DFT results

An inhibitor layer of 1-octanethiol (bound by OctSH → C8H17S* + ½ H2) on bare Mo(110) (1.54 nm² cell, 0.7 molecules per nm²) was studied in r²SCAN+rVV10, where its Φ equals 3.80 eV.
Within RPBE on rescaled r²SCAN geometries, a free-standing 1.21 nm diameter [110] nanowire of IrAl (Pm-3m) (36 atoms per repeat, as Al18Ir18) (remark: this method missed its lab check on elements' work functions) is found to have a work function Φ of 4.45 eV.